First-principles data

1. amorphous SiO<sub>2</sub> bearing F, in a rearranged configuration, one impact of a neutral 50 eV Ar atom, incident along the normal, aimed at a point 0.1 Å from the highest Si atom, on a line that passes 0.89 Å from F 0.8 Å above the top and 0.10 Å from Si 0.4 Å below the top, slab at 0 K: r2SCAN molecular dynamics (remark: one trajectory, not a mean; a learned potential made the glass) total kinetic energy of the atoms remaining at the end of the 311 fs trajectory 12.38 eV, rise in the system's potential energy when the run ends at 311 fs 17.29 eV, heat carried away to the surrounding material via damping during the entire 311 fs simulation 15.51 eV
2. W(110) loaded with 14.2 F per nm², starting from the bare surface, one impact of a neutral 25 eV Ar atom, incident along the normal, aimed at a point 0.1 Å from the middle of the widest gap between the top atoms, on a line that passes 1.92 Å from F 1.6 Å above the top and 1.74 Å from F 1.2 Å above the top, slab at 0 K: r2SCAN molecular dynamics (remark: one trajectory, not a mean) total kinetic energy of the atoms remaining at the end of the 162 fs trajectory 6.51 eV, rise in the system's potential energy when the run ends at 162 fs 8.56 eV, heat carried away to the surrounding material via damping during the entire 162 fs simulation 0.89 eV